DFT results

ZnBiI in Cmcm, [001] axis strained uniaxially by -1.6% by r²SCAN+D3(BJ)-ATM → energy relative to the unstrained structure 1.179 meV/atom, stress along the uniaxial loading direction (positive for tension) -0.669 GPa
cubic BP, sheared by +4.5% between the [110] and [001] axes by DFT (PBEsol) → energy relative to the unstrained structure 13.73 meV/atom, shear stress σ_s 8.464 GPa
Cd3SnSe4 in I-42m, +2% [100] uniaxial strain, lateral dimensions fixed by MACE-MPA-0 (machine-learned potential) → energy relative to the unstrained structure 1.700 meV/atom, stress along the uniaxial loading direction (positive for tension) 0.841 GPa
MgCd2O3 in P-3m1, +0.75% (0001) biaxial strain by PET-OMat-S (machine-learned potential) → energy relative to the unstrained structure 0.952 meV/atom, avg. in-plane stress (+ = tension) 1.646 GPa
CdZn3Se3Te in Pmm2, [010] axis strained uniaxially by -1.2% by PET-OMat-S (machine-learned potential) → energy relative to the unstrained structure 0.761 meV/atom, stress along the uniaxial loading direction (positive for tension) -0.763 GPa
ZrSnO4 in I-4m2, +0.8% (001) biaxial strain by TM → energy relative to the unstrained structure 1.064 meV/atom, avg. in-plane stress (+ = tension) 1.796 GPa
AgCu5 in P4/mmm, -0.75% uniaxial strain along [110] by DFT (r2SCAN) (remark: doubtful: the k-mesh, or the interpolation on it, may be too coarse) → energy relative to the unstrained structure 0.285 meV/atom, stress along the uniaxial loading direction (positive for tension) -0.723 GPa
Cs2AgAuTe2 in P-6m2, +0.5% uniaxial strain along [0001] by DFT (r2SCAN) → energy relative to the unstrained structure 0.089 meV/atom, stress along the uniaxial loading direction (positive for tension) 0.154 GPa